Computed values

- diamond cubic Si, Ga_Si–In_Si complex, charge -1, spin 1/2, about C3v symmetry, nucleus: Si with 4 Si at 2.35 to 2.36 Å, 3.65 Å from the atom with the most spin, mean of 3 alike: PBEsol on HSE06 geometries (remark: the isotropic part lacks core polarization) ²⁹Si isotropic hyperfine coupling constant -22.4 MHz, ²⁹Si anisotropic HFCC A_aniso (A∥ = A_iso + 2A_aniso) -3.74 MHz
- α-cristobalite SiO2(101) with 4.9 single silanols per nm², Al atom (in AlCl3; bonded to 3 Cl, and to O of the surface; one of 2 alike) of reacted Al2Cl6 (split into 2 × AlCl3 (on O)), coverage 0.61 per nm²: r2SCAN on r2SCAN+rVV10 geometries (remark: other products may be lower) Bader charge on Al in the ground state 2.41 e, Al Bader charge (core-hole state, incl. hole charge) 2.64 e, increase in the adsorbate's Bader electron population with the core hole (an overestimate of the charge transfer) 0.12, spread of the Al 2p3/2 initial-state shifts across like atoms (highest minus lowest) 0.07 eV
- amorphous InGaZnO4, Ga atom (bonded to 4 O; 3.88 Å from the defect) at an O vacancy holding two H (charge +2; as one H on metal and a hydroxyl; the missing O was bonded to 3 In and 1 Zn; nearest metals In at 2.0 Å, In at 2.3 Å, In at 2.4 Å, Zn at 2.4 Å and Zn at 3.0 Å): HSE06 on r2SCAN geometries (remark: such values missed their lab check; a learned potential made the glass) gallium-71 quadrupolar coupling C_Q -9.9 MHz
- hydroxylated α-Al₂O₃(0001) slab carrying 15.3 bridging OH groups per square nanometer of surface, O atom (in C2H6AlO3; bonded to O and Al; accepting an H bond from O) of the adsorbed product of the step O-AlMe2* + O3 → O-AlMe(OOOMe)* (earlier: AlMe3 monomer binds at O-H and loses Me as CH4), surface coverage 0.73 nm⁻²: r2SCAN on r2SCAN+rVV10 geometries (remark: the product may have lower forms) Bader charge on O in the ground state -0.73 e, O Bader charge (core-hole state, incl. hole charge) -0.39 e, increase in the adsorbate's Bader electron population with the core hole (an overestimate of the charge transfer) 0.13
- amorphous GeS2, reaction Ge-S + HF → Ge-F + H-S of one molecule with one Ge-S bond, at one 2.23 Å bond picked as typical, with the attacked Ge bonded to 4 S, and the leaving S to 2 Ge at an angle of 109° to the bond: rev-vdW-DF2 on r2SCAN+rVV10 geometries (remark: not checked against measurements; a learned potential made the glass) pre-reactive complex energy relative to the separated reactants (free molecule and empty glass) 0.02 eV
- gas-phase reaction SrCp2 + H2O → SrCp(OH) + CpH: ωB97M(2)//PBE0-D3(BJ) (remark: not checked against measurements; the saddle lies below the separated products; the barrier from the reactants' complex may be much higher) one-step activation enthalpy at 298 K relative to the separated reactants 19.9 kJ mol⁻¹
- amorphous Ga2O3, O atom (bonded to 3 Ga; 2.65 Å from the defect) at an O vacancy holding one H (charge +1; as H on metal; the missing O was bonded to 4 Ga; nearest metals Ga at 1.8 Å, Ga at 2.1 Å, Ga at 2.2 Å, Ga at 2.3 Å and Ga at 3.4 Å): HSE06 on r2SCAN geometries (remark: such values missed their lab check; a learned potential made the glass) ¹⁷O quadrupole coupling constant (C_Q) 4.87 MHz
- SiMe4 adsorbed on bare Ru(0001), not dissociated, surface concentration 0.99E14 cm-2: r2SCAN+rVV10 (remark: this method missed its lab check) energy of adsorption, negative when adsorption is favorable -0.62 eV
- a-HfO₂ (6.7 OH/nm²), reaction MoF6 → MoF5* + F* (with one of the surface's O pulled off it and onto the Mo in the product's settled form), at a gas pressure of 10 Pa, in a 1.19 nm² simulation cell: transition-state theory on HSE06-D3(BJ)//r2SCAN+rVV10 (remark: r2SCAN+rVV10 missed its lab check on sticking probabilities; a higher saddle may lie on the way; one patch of a glass that a learned potential made; other bonds change too) log10(k_rev/s⁻¹) at 250 °C -0.7, base-10 logarithm of the reactive sticking coefficient, 250 °C 0.0
- H atom adsorbed on Mo(110) at a NH precoverage of 7.1 nm⁻², slab cell with a surface area of 1.12 nm²: optB88-vdW//rev-vdW-DF2 (remark: the same calculation in rev-vdW-DF2 missed its lab check on clean surfaces; the layer has a lower arrangement that the search missed; the search may have missed a lower arrangement of the layer) H₂(g)-referenced formation energy -0.50 eV, change in adsorption energy relative to the clean surface (positive = weaker binding) 0.17 eV
- bare W(110), HfCl4 adsorbed on a full inhibitor layer of 1,2,4-triazole (bound by triazole → C2H3N3*; 2.7 per nm²), less one molecule per cell,, 1.48 nm² cell: transition-state theory on rev-vdW-DF2//r2SCAN+rVV10 (remark: not checked against measurements; with estimated vibrations) molecular desorption activation energy from the local Arrhenius slope at 250 °C 2.98 eV, log10[k_des,mol (s⁻¹)] at 150 °C -17.1, log10[k_des,mol (s⁻¹)] at 250 °C -10.4, log10[k_des,mol (s⁻¹)] at 350 °C -5.8
- Cu (Fm-3m, No. 225), Al on Cu's site at the extrinsic stacking fault on (111): PBEsol on r2SCAN geometries (remark: not checked against measurements) segregation energy at the site closest to the fault plane (negative = bound) -0.054 eV, ΔE_seg (most favorable site near the fault, negative = segregation favored) -0.054 eV